Within ωB97M-V/SMD//B3LYP-D4, the fourth transition state in the aqueous cleavage of the Si-N bond of Si(NH2)3-NHSiH3 (a cluster model of silicon nitride) by water (3 further explicit waters, in pure water, associative path; at this point: Si-N breaks) is found to have a Si-N Wiberg bond order (bond to the leaving group) of 0.17, an intrinsic atomic orbital charge on the central Si of 1.74 e and an intrinsic atomic orbital charge on the leaving N of -0.98 e.
Within ωB97M-V/SMD//B3LYP-D4, the first intermediate in the wet etching of silicon nitride by H₂PO₄⁻(aq), modeled as Si-N bond breaking in the Si(NHSiH₃)₂F-NHSiH₃ cluster (3 further explicit waters, etchant at 1 mol/L, associative path; at this point: adduct) is found to have a Si-N Wiberg bond order (bond to the leaving group) of 0.71, an intrinsic atomic orbital charge on the central Si of 1.77 e, an intrinsic atomic orbital charge on the leaving N of -1.16 e and a Si-O Wiberg bond order (new bond) of 0.44.
the fifth intermediate in the aqueous cleavage of the Si-N bond of Si(NH2)2F-NHSiH3 (a cluster model of silicon nitride) by NH2OH (by its O) (3 further explicit waters, etchant at 1 mol/L, associative path; at this point: adduct) was studied in ωB97M-V/SMD//B3LYP-D4, where its Si-N Wiberg bond order (bond to the leaving group) equals 0.65, its intrinsic atomic orbital charge on the central Si equals 1.79 e and its intrinsic atomic orbital charge on the leaving N equals -1.19 e.
the fourth intermediate in the aqueous cleavage of the Si-N bond of Si(NHSiH3)2(OH)-NHSiH3 (a cluster model of silicon nitride) by water (helped by H3PO4) (3 further explicit waters, etchant at 1 mol/L, associative path; at this point: adduct) was studied in ωB97M-V/SMD//B3LYP-D4, where its Si-N Wiberg bond order (bond to the leaving group) equals 0.41, its intrinsic atomic orbital charge on the central Si equals 1.73 e and its intrinsic atomic orbital charge on the leaving N equals -0.92 e.
the third transition state in the aqueous cleavage of the Si-N bond of Si(NH2)3-NH2 (a cluster model of silicon nitride) by acid hydrolysis with H3O⁺ (3 further explicit waters, etchant at 1 mol/L, associative path; at this point: Si-N breaks) was studied in ωB97M-V/SMD//B3LYP-D4, where its Si-N Wiberg bond order (bond to the leaving group) equals 0.05, its intrinsic atomic orbital charge on the central Si equals 1.82 e and its intrinsic atomic orbital charge on the leaving N equals -0.87 e.
the first intermediate in the aqueous cleavage of the Si-N bond of Si(OH)3-NH2 (a cluster model of silicon nitride) by acid hydrolysis with H3O⁺ (4 further explicit waters, etchant at 1 mol/L, associative path; at this point: adduct) was studied in ωB97M-V/SMD//B3LYP-D4, where its Si-N Wiberg bond order (bond to the leaving group) equals 0.45, its intrinsic atomic orbital charge on the central Si equals 1.87 e and its intrinsic atomic orbital charge on the leaving N equals -0.77 e.
Within ωB97M-V/SMD//B3LYP-D4, the third TS of aqueous Si–N bond scission by NH₃ in Si(NH₂)₃-N(SiH₃)₂ (a molecular model of silicon nitride) (3 further explicit waters, etchant at 1 mol/L, associative path; at this point: Si-N breaks and H transfer) is found to have a Si-N Wiberg bond order (bond to the leaving group) of 0.16, an intrinsic atomic orbital charge on the central Si of 1.72 e and an intrinsic atomic orbital charge on the leaving N of -1.39 e.
the fourth transition state in the aqueous cleavage of the Si-N bond of Si(NHSiH3)2F-NHSiH3 (a cluster model of silicon nitride) by HF with H3O⁺ (3 further explicit waters, etchant at 1 mol/L, its parts already together, associative path; at this point: H transfer) was studied in ωB97M-V/SMD//B3LYP-D4, where its Si-N Wiberg bond order (bond to the leaving group) equals 0.67, its intrinsic atomic orbital charge on the central Si equals 1.83 e and its intrinsic atomic orbital charge on the leaving N equals -1.20 e.
the first transition structure in the reaction where the HF₂⁻ anion cleaves the Si–N bond of Si(NH₂)₃–NHSi(NH₂)₃ (a molecular model of silicon nitride) in water (3 further explicit waters, etchant at 1 mol/L, associative path; at this point: Si-F forms) was studied in ωB97M-V/SMD//B3LYP-D4, where its Si-N Wiberg bond order (bond to the leaving group) equals 0.73, its intrinsic atomic orbital charge on the central Si equals 1.73 e, its intrinsic atomic orbital charge on the leaving N equals -1.19 e and its Si-F Wiberg bond order (forming bond) equals 0.16.
the first transition state in the aqueous cleavage of the Si-N bond of Si(CH3)3-NHSiH3 (a cluster model of SiCN) by HF2⁻ (3 further explicit waters, etchant at 1 mol/L, associative path; at this point: Si-F forms) was studied in ωB97M-V/SMD//B3LYP-D4, where its Si-N Wiberg bond order (bond to the leaving group) equals 0.54, its intrinsic atomic orbital charge on the central Si equals 1.48 e, its intrinsic atomic orbital charge on the leaving N equals -0.97 e and its Si-F Wiberg bond order (forming bond) equals 0.10.
Within ωB97M-V/SMD//B3LYP-D4, the transition state of the first step of aqueous silicon–nitrogen bond cleavage by H₃PO₄ in the silicon nitride model compound Si(OH)₃–NH₂ (3 further explicit waters, etchant at 1 mol/L, associative path; at this point: Si-O forms) is found to have a Si-N Wiberg bond order (bond to the leaving group) of 0.54, an intrinsic atomic orbital charge on the central Si of 1.92 e, an intrinsic atomic orbital charge on the leaving N of -0.79 e and a Si-O Wiberg bond order (forming bond) of 0.07.
the third transition state in the aqueous cleavage of the Si-N bond of Si(NHSiH3)2(OH)-NHSiH3 (a cluster model of silicon nitride) by HF with H3PO4 (3 further explicit waters, etchant at 1 mol/L, its parts already together, associative path; at this point: Si-F forms and 2 H transfers) was studied in ωB97M-V/SMD//B3LYP-D4, where its Si-N Wiberg bond order (bond to the leaving group) equals 0.45, its intrinsic atomic orbital charge on the central Si equals 1.78 e, its intrinsic atomic orbital charge on the leaving N equals -0.92 e and its Si-F Wiberg bond order (forming bond) equals 0.09.